Computed values

Formula, Space group, Method, Density of electronic states at εF [per eV per atom]
MnPd3Cu2, No. 65, r²SCAN, 0.16